[OFR2] Ru₅CoNi₂ [I4/mmm], at 16 GPa: density of states within about 0.2 eV of the Fermi energy = 1.029 states/eV per atom, spin polarisation near the Fermi level = 0.89 %, max. atomic spin moment m_s = 1.204 μ_B
[WC] RuNiGeSi [P2₁] (remark: doubtful: the average over energy may be far from the value at the Fermi level itself, and can even change the other way): density of states within about 0.2 eV of the Fermi energy = 0.225 states/eV per atom
[DFT-LDA] SmNiO₃ [Pm3̄m], started as Pm-3m: density of states within about 0.2 eV of the Fermi energy = 1.822 states/eV per atom, spin polarisation near the Fermi level = 89.48 %, max. atomic spin moment m_s = 5.155 μ_B
[GFN1-xTB (tight binding)] 1T-NbS₂, +1% uniaxial strain along [11-20]: density of states within about 0.2 eV of the Fermi energy = 1.125 states/eV per atom, mean Fermi velocity ⟨v_F⟩ = 2.035 10⁵ m/s, E_strained − E_unstrained = 0.633 meV/atom, σ_uniaxial (tensile > 0) = 0.946 GPa
[r2SCAN meta-GGA] Ca₂RuAsO₆ [C2/m]: density of states within about 0.2 eV of the Fermi energy = 0.069 states/eV per atom, spin polarisation near the Fermi level = -97.94 %, max. atomic spin moment m_s = 0.793 μ_B
[OFR2] Ti₃Pd₂PtGe₂Si [Amm2], +1% uniaxial strain along [001]: density of states within about 0.2 eV of the Fermi energy = 0.518 states/eV per atom
[DFT (PBEsol)] TaCo₅ [P6̄2m]: density of states within about 0.2 eV of the Fermi energy = 1.048 states/eV per atom, spin polarisation near the Fermi level = -31.88 %, max. atomic spin moment m_s = 0.945 μ_B
[HSE06 hybrid DFT] BaRh₃Zn₂ [P6/mmm], -2.4% biaxial strain in the (0001) plane (remark: doubtful: the average over energy may be far from the value at the Fermi level itself, and can even change the other way): density of states within about 0.2 eV of the Fermi energy = 0.403 states/eV per atom
[SCAN+rVV10] MnCo₃Pd [Imm2] (remark: doubtful: the result may owe much to the strain of another method's geometry): density of states within about 0.2 eV of the Fermi energy = 0.701 states/eV per atom, spin polarisation near the Fermi level = -51.68 %, max. atomic spin moment m_s = 3.264 μ_B
[DFT (PBEsol)] Nb₃Cu [P4/nmm]: density of states within about 0.2 eV of the Fermi energy = 0.880 states/eV per atom
[r2SCAN+rVV10] MgZrPt₄Ga₂ [Amm2]: density of states within about 0.2 eV of the Fermi energy = 0.328 states/eV per atom
[r2SCAN+rVV10] CdNi₂Al [P4/mmm]: density of states within about 0.2 eV of the Fermi energy = 0.527 states/eV per atom, mean Fermi velocity ⟨v_F⟩ = 5.261 10⁵ m/s